r2SCANh run on GdAsO4 (space group I41/a) finished: largest spin moment on one atom = 6.909 μB
DFT-r2SCAN run on ordered Cd0.6Hg0.4Se0.4Te0.6 (space group Cm) finished: energy of formation = -0.45 eV per atom
OFR2 run on La3LiMg3Pt2 (space group P-62m) (remark: doubtful: it includes the strain energy of another functional's geometry) finished: energy of formation = -0.63 eV per atom
HSE06+BSE run on Fr3CsBrCl3 (space group Amm2) finished: median energy of the optical transitions = 8.399 eV
HSE06+D3 run on C4H8N3O4P (space group P1) finished: calculated smallest direct gap = 4.698 eV
DFT-PBEsol run on ordered Sn0.5Ge0.5Pb2 (space group P-3m1), pressurized to 1 GPa finished: density of states within about 0.4 eV of the Fermi level = 0.285 states/eV per atom
DFT-HSE06 run on ordered K2Na0.5Li0.5BP2 (space group Cm), pressurized to 3 GPa finished: calculated smallest direct gap = 2.708 eV, median energy of the optical transitions = 5.253 eV
M06-SX run on Br3RbTi (space group P6_3/mmc) finished: largest spin moment on one atom = 0.774 μB
MS2 run on LaInS2 (space group R-3m), at 1.5 GPa finished: mean electron mass = 1.31 electron masses
HSE06+D3 run on C18H4Cl4As4S4 (space group P-1) finished: volume = 16.8 Å³ per atom
r2SCAN+D3(BJ) run on C26H26Br2N2O3 (space group P-1) finished: volume = 10.3 Å³ per atom
r2SCAN+rVV10 run on C6H2F4O2 (space group P2_1/c), pressurized to 1 GPa finished: calculated smallest direct gap = 3.270 eV